Q: What does CCSD(T)//PBE0-D3(BJ) give for the gas-phase reaction CoCp(cod) → Co(cod) + Cp (cod: 1,5-cyclooctadiene) (remark: not checked against measurements; the program warned about an electronic state)?
A: The BDE_298 is 434.6 kJ/mol.